formula  space group  case  theory  remark  result
ZnGa3ON3  Pmn21  (120) surface  r²SCAN  -  specific surface energy 1.68 J/m^2
β-Sr2SiO4  P21/c  -  Boltzmann equation in r2SCAN  -  r2SCAN BTE coherent share of κ$_{lat}$ at 300 K 23.00 %; max/min LTC anisotropy at 300 K (DFT-r2SCAN + BTE) 1.56; smallest eigenvalue of the κ$_L$ tensor at 300 K (r2SCAN-BTE) 1.51 W/(m K); mean relative phonon linewidth at 300 K (BTE, r2SCAN) 3.30 %; lattice thermal conductivity (κ$_{xx}$ + κ$_{yy}$ + κ$_{zz}$)/3 at 300 K (r2SCAN, BTE) 1.84 W/(m K); average lattice thermal conductivity at 300 K for a grain size of 20 nm (r2SCAN) 1.22 W/(m K)
CdAg$_3$  I4/mmm  -  r²SCAN  -  electron-phonon resistivity at 300 K 2.9 micro-ohm cm
RuYCa$_2$O$_6$  Pc  -  r²SCAN  -  computed bandgap energy 1.57 eV
Hf$_2$Sc$_3$N$_4$  C2/m  -  the Boltzmann equation for a metal (on r2SCAN's electron-phonon coupling, with PBEsol's spin-orbit correction)  -  conduction-electron mean free path at 300 K calculated with r2SCAN plus any correction for spin-orbit interaction 5.1 nm; resistivity due to electron-phonon scattering at 300 K 55.12 micro-ohm cm; ρ(300 K) for 8 nm × 8 nm wire (r2SCAN, SOC-corrected where applicable) 69.8 micro-ohm cm; r2SCAN Drude scattering time τ of electrons at 300 K, including any SOC correction 10.6 fs; ratio of worst-direction to best-direction resistivity in r2SCAN, after any SOC correction 1.48; lowest principal value of ρ$_e$-ph at 300 K from r2SCAN with any correction for spin-orbit interaction 46.68 micro-ohm cm
L-Ta$_3$LiO$_8$  -  -  Boltzmann equation in r2SCAN  -  r2SCAN BTE coherent share of κ$_{lat}$ at 300 K 16.91 %; max/min LTC anisotropy at 300 K (DFT-r2SCAN + BTE) 1.48; smallest eigenvalue of the κ$_L$ tensor at 300 K (r2SCAN-BTE) 2.68 W/(m K); mean relative phonon linewidth at 300 K (BTE, r2SCAN) 2.77 %; isotropic average of the lattice thermal conductivity at 300 K at the r2SCAN level 3.28 W/(m K)
BiNi$_2$Te  P$\bar{6}$m2  -  r2SCAN+rVV10  -  computed bandgap energy 0.00 eV
TiOF  Pmmn  -  r2SCAN, for the best-conducting or the mean polarisation  -  lowest plasmon energy for the most conductive or the average polarisation 2.71 eV
Sr2RhC2  P-3m1  -  r²SCAN  -  bulk modulus 68 GPa
Bi$_3$O$_3$S(11$\bar{2}$6) surface  R$\bar{3}$  -  r²SCAN  -  workfunction 3.27 eV
VAl$_2$O$_5$  Cmcm  -  r²SCAN  the magnetic order is undecided  maximum magnetic moment on an individual atom 0.78 μ_B; spontaneous magnetization 0.15 T; FM stabilisation energy against the most favourable competing order 0.0 meV per magnetic atom
SrTl7  Fm-3m  -  r²SCAN  -  mean atomic volume 30.2 Å³/atom
Ta$_3$Ti$_5$Ra$_3$NaO$_{21}$  Cmc2$_1$  -  HSE  -  computed bandgap energy 3.78 eV
ZrRhCu  Pnma  -  r2SCAN with the coupling to phonons  -  γ (r2SCAN) 5.03 mJ/(mol K²)
DyAuTl2  I4/mmm  -  linear response in r2SCAN  -  total EPC strength 0.69
ZrMgO$_3$  R3c  -  r²SCAN  -  electronic contribution to the dielectric constant 4.02; wavenumber of the lowest optical phonon at the Γ point 199 cm-1; max. Gamma-point phonon frequency (incl. LO/TO splitting) 757 cm-1; average frequency of the IR-active modes 286 cm-1
AlCrFe$_2$  F$\bar{4}$3m  -  r²SCAN  -  bulk modulus 128 GPa
Zn$_2$MgAs$_2$  P$\bar{3}$m1  -  r2SCAN+rVV10  -  computed bandgap energy 0.49 eV
Sn$_2$Be$_2$AsP$_3$  C2  -  r2SCAN+rVV10  -  D$_{calc}$ 4.33 g/cm3; E$_{hull}$ (compound itself excluded from the hull) 2 meV per atom; cohesive energy per atom 3.83 eV/atom
ilmenite-type MgSnO3  R-3  (10-17) surface  r²SCAN  -  specific surface energy 1.22 J/m^2
In$_5$As$_3$S$_3$  Pmm2  temperature: 300  Boltzmann equation in r2SCAN  -  lattice thermal conductivity (κ$_{xx}$ + κ$_{yy}$ + κ$_{zz}$)/3 at 300 K (r2SCAN, BTE) 5.26 W/(m K); mean relative phonon linewidth at 300 K (BTE, r2SCAN) 1.65 %; r2SCAN BTE coherent share of κ$_{lat}$ at 300 K 1.51 %
cubic NbBaO$_3$  -  -  phonons alone in r2SCAN, at 300 K  -  r2SCAN electron mean free path at 300 K 16.0 nm
In$_4$CdP$_4$Se(312) surface  I$\bar{4}$  -  r2SCAN+rVV10  -  specific surface energy 0.76 J/m^2
MgZn2S3  Cmc21  -  r²SCAN  -  e-ph coupling parameter for 0.1 doped holes per atom using the r²SCAN functional 0.25; Allen–Dynes log-average phonon frequency (0.1 holes/atom, r2SCAN) 13.0 meV; superconducting critical temperature T$_c$ at a hole doping of 0.1 per atom (anisotropic theory, r2SCAN) 0.0 K; r2SCAN superconducting transition temperature at a doping of 0.1 holes per atom 0.0 K